Formula	Symmetry	System	Functional	Remark	Result
monoclinic Sc8CdAg3	C2/m, no. 12	-	MACE-MPA-0 (machine-learned potential)	-	cell volume per atom 22.6 A^3/atom
monoclinic SrTaF7(010) surface	P21/m, no. 11	film 10.8 angstroms in thickness	HSE12s	-	theoretical direct band gap 8.022 eV
Cs2PoI6	Fm-3m	Bi substituting for Po, 1 in 4	r2SCAN meta-GGA	-	theoretical maximum bandgap in the neighbourhood of the Fermi energy 1.637 eV; theoretical HOMO-LUMO gap 0.000 eV
BaAg3In4	P4/mmm	-	HSE06 hybrid DFT	-	density of states within about 0.4 eV of the Fermi energy 0.380 states/eV per atom
rhombohedral Hf2GaN	R-3m, no. 166	-	HSE06 hybrid DFT	-	density of states within about 0.4 eV of the Fermi energy 0.285 states/eV per atom
orthorhombic ordered CuIn0.25Ga0.25Al0.5S2	Amm2, no. 38	-	SCAN	doubtful: it includes the strain energy of another functional's geometry	Cu2InAlS4–Cu2GaAlS4 mixing energy (I-42m endmembers as reference) 5.334 meV per atom
monoclinic W3Mo8	C2/m, no. 12	Ta substitutional on Mo (site 4 of 4), substitution level 1/24	HSE06 hybrid DFT	-	density of states within about 0.4 eV of the Fermi energy 0.400 states/eV per atom
orthorhombic ordered Ga0.4Al0.6P0.2As0.8	Imm2, no. 44	-	DFT-LDA	-	directionally averaged hole effective mass (harmonic mean) 0.192 m0
trigonal BaCoO2(10-10) surface	P3121, no. 152	film 16.4 angstroms in thickness	GAM	doubtful: it includes the strain energy of another functional's geometry	surface energy γ 0.58 J/m²
monoclinic ordered MoSe0.5Te1.5	Cm, no. 8	two-dimensional crystal, N = 3 layers	r²SCAN+rVV10	-	me* 0.68 m0
hexagonal ZnWN2	P63mc, no. 186	-	DFT-LDA	doubtful: it includes the strain energy of another functional's geometry	ΔEf -0.66 eV per atom
monoclinic Mg5NbO6	C2/m, no. 12	-	OFR2	doubtful: it includes the strain energy of another functional's geometry	ΔEf -2.35 eV per atom